At the r2SCAN with HSE06 band edges level, substitutional Mg on the Al site (MgAl) in Ga2Al2As2O9 (No. 55) (Δμ at the growth limit of lowest defect ΔHf) (remark: further charges may be stable) shows a formation energy ΔEf with the Fermi level at the center of the bandgap of 0.47 eV.
At the r²SCAN level, a dilute Rh solute in L12 ScAl3 (Pm-3m) (remark: it replaces Al) shows an E_sol at the solubility limit of 0.71 eV and a volume change of -2.9 Å³ per solute atom.